Calculated properties

Calculations on Li3Mn2Cl8 in C2/m with r²SCAN+U yield a formation energy of -1.68 eV/atom.
Calculations on MoNi₄Pt₃ in I4/mmm, #139 with DFT-r2SCAN yield a formation energy of -0.11 eV/atom.
Calculations on Sr₂Cu₃Si₂ in C2/m, #12 with DFT-r2SCAN yield a formation energy of -0.24 eV/atom.
With DFT-r2SCAN, we obtain for Li₆AmO₆ in R3̄m, #166 a formation energy of -2.17 eV/atom.
Calculations on Ca₂PtP in Amm2, #38 with DFT-r2SCAN yield a formation energy of -1.10 eV/atom.
With DFT-r2SCAN, we obtain for Sr₂Pd₅Ge₄ in Cmce, #64 a formation energy of -0.71 eV/atom.
Calculations on Na₂CoAgH₆ in P3̄m1, #164 with DFT-r2SCAN yield a formation energy of -0.17 eV/atom.
With r²SCAN+rVV10, we obtain for Sn₄SiTe₆ in Cc, #9 a formation energy of -0.12 eV/atom.
Calculations on La₆As₃TeS₂ in C2/m, #12 with r²SCAN+rVV10 yield a formation energy of -2.06 eV/atom.
Calculations on LuRuB2 in Pnma with DFT-r2SCAN yield a formation energy of -0.71 eV/atom.
With r²SCAN+U, we obtain for Mn₃Nb(PO₄)₄ in P1, #1 a formation energy of -2.46 eV/atom.
Calculations on Mg5In in Cm with DFT-r2SCAN yield a formation energy of -0.05 eV/atom.